DFT results

TiHf2S6, two-dimensional structure, -1.5% biaxial strain in its plane | GGA-PBE | electron affinity: 5.78 eV
BiSbTe2Se, two-dimensional structure | r²SCAN (remark: doubtful) | electron affinity: 4.76 eV